Simulation summary

Calculations on AlCaO6SrTa (F-43m, no. 216) with r2SCAN+D3(BJ) (remark: doubtful: the cell and its end members may not have kept one structure) yield a Sr2AlTaO6–Ca2AlTaO6 mixing energy (Fm-3m endmembers as reference) of 3.296 meV per atom.